DFT results

compound  case  functional  remark  s-like net spin within the atom's PAW radius [electrons]  p-projected spin density integrated over the atomic PAW sphere [electrons]  nd↑ − nd↓ in the atom's PAW sphere [electrons]
amorphous InGaZnO4 of low density (4.75 g/cm³)  In atom (neighbours O at 2.05, 2.11, 2.19, 2.23 and 2.34 Å; H at 2.13 Å; nearest metal Zn at 3.01 Å; 2.13 Å from the defect) at an O vacancy holding one H (charge 0; as H on metal; the missing O was bonded to 2 In and 1 Zn; nearest metals In at 2.1 Å, Zn at 2.2 Å, In at 2.4 Å, Ga at 3.1 Å and Ga at 3.8 Å)  DFT (r2SCAN)  a learned potential made the glass; it may ionize in a larger cell; this form is never the stable one in HSE06  0.005  0.006  0.002